At the DFT (PBEsol) level, the neutral Pd_Pt defect in MgPtPdAu (space group Pmmm) (32-atom cell, chemical potentials of the pure elements) shows a defect formation energy of 0.0 eV.

According to HSE06 hybrid DFT, the neutral F_i defect in RbLiSiF6 (space group P312) (27-atom cell, chemical potentials of the pure elements) has a defect formation energy of 0.8 eV.

According to DFT-LDA, the neutral V_N defect (site 8 of 8) in In2GaAl5N8 (space group Cm) (32-atom cell, chemical potentials of the pure elements) (remark: doubtful: it includes the strain energy of another functional's geometry) has a defect formation energy of 5.0 eV.

At the HSE06 hybrid DFT level, the neutral Sc_Ti defect in ScTiN (space group Pnma) (24-atom cell, chemical potentials of the pure elements) (remark: doubtful: it includes the strain energy of another functional's geometry) shows a defect formation energy of 0.0 eV.

At the HSE06 hybrid DFT level, a neutral H interstitial in Na3Ca3AlSb4 (space group P63mc) (44-atom cell, from the pure elements) (remark: doubtful: it includes the strain energy of another functional's geometry) shows a defect formation energy of 1.5 eV.

According to SevenNet-0 (machine-learned potential), the neutral Ge_Al defect in Co6AlGe (space group P4/mmm) (32-atom cell, chemical potentials of the pure elements) has a defect formation energy of 0.6 eV.

At the MACE-MPA-0 (machine-learned potential) level, a neutral Sn vacancy in Y5Ni2Sn (space group Fmmm) (32-atom cell, from the pure elements) shows a defect formation energy of 2.9 eV.

According to DFT (PBEsol), a neutral B vacancy in KBO2 (space group R-3c) (48-atom cell, from the pure elements) has a defect formation energy of 8.5 eV.

At the r2SCAN meta-GGA level, the neutral P_i defect in In2AlPAs2 (space group P-3m1) (24-atom cell, chemical potentials of the pure elements) shows a defect formation energy of 0.4 eV.

According to r2SCAN meta-GGA, a neutral Ga vacancy in Sc2GaAl2N5 (space group Imm2) (50-atom cell, from the pure elements) has a defect formation energy of 7.2 eV.

At the r2SCAN meta-GGA level, the neutral V_Cu defect in Cu6SnO8 (space group Fm-3m) (30-atom cell, chemical potentials of the pure elements) shows a defect formation energy of 1.6 eV.

At the r2SCAN+SOC level, the neutral V_W defect in WMo5Al2 (space group P-4m2) (32-atom cell, chemical potentials of the pure elements) shows a defect formation energy of 3.4 eV.

At the r2SCAN-L level, a neutral Sn vacancy (site 2 of 3) in ZrSn3S7Se (space group P3m1) (36-atom cell, from the pure elements) (remark: doubtful: it includes the strain energy of another functional's geometry) shows a defect formation energy of 6.0 eV.

According to r2SCAN meta-GGA, the neutral V_Ge defect (site 2 of 2) in La8Ge5Te (space group I-4) (28-atom cell, chemical potentials of the pure elements) has a defect formation energy of 3.1 eV.

At the PET-OMat-S (machine-learned potential) level, the neutral H_i defect in Mn2NiGe (space group P4/mmm) (32-atom cell, chemical potentials of the pure elements) shows a defect formation energy of -0.2 eV.

At the DFT (PBEsol) level, the neutral Ga_Al defect in ScGa3Al2N6 (space group P-4m2) (48-atom cell, chemical potentials of the pure elements) shows a defect formation energy of 1.7 eV.

At the PET-OMat-S (machine-learned potential) level, the neutral Al_As defect in Ga3AlAs2Sb2 (space group Cmm2) (32-atom cell, chemical potentials of the pure elements) shows a defect formation energy of 2.0 eV.

At the r2SCAN+rVV10 level, a neutral S-on-Se antisite in Sn5S8Se2 (space group P-3m1) (45-atom cell, from the pure elements) shows a defect formation energy of -0.3 eV.

At the BEEF-vdW level, the neutral V_Cu defect in Pt2CuZn (space group R-3m) (36-atom cell, chemical potentials of the pure elements) (remark: doubtful: it includes the strain energy of another functional's geometry) shows a defect formation energy of 0.7 eV.

At the DFT (PBEsol) level, a neutral Li vacancy in LiNi2IO6 (space group R3) (40-atom cell, from the pure elements) shows a defect formation energy of 3.8 eV.

According to DFT-LDA, the neutral Ge_Li defect in LiZrCoGe (space group F-43m) (32-atom cell, chemical potentials of the pure elements) (remark: doubtful) has a defect formation energy of 2.9 eV.

According to HSE06 hybrid DFT, a neutral P-on-In antisite (site 4 of 4) in In4Al3P4As3 (space group P1) (28-atom cell, from the pure elements) has a defect formation energy of 2.7 eV.

At the AM05 level, the neutral V_Pt defect (next to 4 Pd, 6 Pt and 2 Zn) in Pt5Pd2Zn (space group C2/m) (32-atom cell, chemical potentials of the pure elements) (remark: doubtful: it includes the strain energy of another functional's geometry) shows a defect formation energy of 2.1 eV.

According to DFT (PBEsol), the neutral V_Ge defect in HfTiGe (space group P4/nmm) (24-atom cell, chemical potentials of the pure elements) has a defect formation energy of 4.2 eV.